First-principles data

GW (G0W0 from PBE) gives BaCaFeH₆ (space group No. 216) a calculated VBM–CBM gap of 2.20 eV. PBE gives orthorhombic Cu₂MnGeS₄ (shear strain of +1.5% between the [001] and [100] directions) (remark: doubtful: the gap is so narrow that the bands may be inverted) a CBM effective mass of 1.40 m0. PBEsol+D3(BJ) predicts that LiCuF₂ (space group No. 123) (remark: doubtful: it relaxed to a cell whose proportions differ from the given one's by over 8%) has an average DOS within approximately ±0.2 eV of the Fermi level of 0.197 states/eV per atom and an average electron speed at the Fermi level of 2.055 10⁵ m/s. PBE gives HfVO₄ (space group No. 119) (lattice parameters set to TiVO₄ values) an average DOS within approximately ±0.2 eV of the Fermi level of 0.473 states/eV per atom, a degree of spin polarisation around E_F of 89.83 % and a highest spin magnetic moment among all atomic sites of 0.948 μ_B. r2SCAN predicts that Mn2PBr (space group P3m1) (remark: not the ground state) has an average DOS within approximately ±0.2 eV of the Fermi level of 0.441 states/eV per atom, an average electron speed at the Fermi level of 2.992 10⁵ m/s, a degree of spin polarisation around E_F of -38.18 % and a highest spin magnetic moment among all atomic sites of 4.065 μ_B. r2SCAN predicts that NiAs-type magnesium telluride (remark: without LO-TO splitting) has a highest optical phonon frequency at Γ of 307 cm-1. PBEsol gives Pb₂ZrTiO₆ (PZT 50/50) (space group No. 99) a lattice constant a of 3.990 Å, a lattice constant c of 8.435 Å, a ρ of 8.033 g cm⁻³, a nearest-neighbor distance averaged over all atoms of 2.062 Å, a shortest bond length from Pb to its first coordination sphere of 2.494 Å and a first-shell Pb bond distance (max.) of 2.535 Å. LDA gives Pb2CuCdO4 (space group P4/mmm) a mean atomic volume of 15.7 Å³/atom.